DD-RSH-CAM with spin-orbit coupling gives Rb$_{3}$AlO$_{3}$ (C2/m) a calculated DD-RSH-CAM E$_{g}$(min. direct) − E$_{g}$(fundamental) of 0.00 eV. r2SCAN+rVV10 gives Rb3In2Bi3 (Cmcm) a volume of 38 Å3/atom. DFT (r2SCAN) predicts that Cu$_{2}$ZnIn$_{2}$S$_{5}$ (Cm) has a formation enthalpy of -0.7 eV atom⁻¹. DFT (r2SCAN) predicts that Ho$_{2}$Tm$_{2}$Co$_{3}$ (R$\bar{3}$m) (remark: 4f moments left out) has a magnetic moment of 0.0 μ_B/atom. DFT (r2SCAN) predicts that Y$_{2}$Zr$_{2}$N$_{3}$ (C2/m) has a modulus of rigidity (G) of 106 GPa and a Young's modulus (Y) of 260 GPa. DFT (r2SCAN) predicts that Sc$_{6}$CN$_{2}$ (C2/m) has a lowest principal value of ρ$_{e}$-ph at room temperature from r2SCAN with any correction for spin-orbit interaction of 20.03 μΩ-cm. DFT (r2SCAN) gives Fe3Ir8 (C2/m) a volume of 14 Å3/atom. hybrid DFT (HSE06) gives Ga$_{4}$SnSb$_{2}$Te (I$\bar{4}$2m) a calculated minimum direct band gap of 0.79 eV.